Computed values

compound & space group & functional & lowest zone-centre optic mode frequency (negative when imaginary) [cm-1] \\
\hline
CsPuCO$_5$ & P6$_3$/mmc, No. 194 & GGA-PBEsol & 37.51 \\
Ru$_2$MoAl$_7$Co & Cm, No. 8 & GGA-PBEsol & 81.01 \\
C$_8$H$_{10}$Se$_4$ & P2$_1$, No. 4 & rVV10 & 23.95 \\
BaCe$_2$O$_4$ & Cmcm, No. 63 & MACE-MPA-0 (machine-learned potential) & 44.53 \\